Simulation summary

When a neutral missing Se atom (v_{Se}) (site 4 of 5) in Cd5ZnSe5Te [Pmm2] (relative to the pure elements, supercell of 24 atoms) is calculated with LDA, the E_form is 2.56 eV.
We ran PBEsol on a neutral missing Al atom (v_{Al}) in Ti2WAl [P4/mmm] (relative to the pure elements, supercell of 32 atoms) and found that its E_form is 3.06 eV.
We ran PBEsol on neutral interstitial Ar (Ar_{i}) in LaNiO6At [P312] (relative to the pure elements, supercell of 27 atoms) (remark: doubtful: the cell isn't fully relaxed) and found that its E_form is 3.15 eV.
We ran PBEsol on a neutral Zn interstitial (Zn_{i}) in HgZn4S5 [I-4] (relative to the pure elements, supercell of 40 atoms) and found that its E_form is 2.49 eV.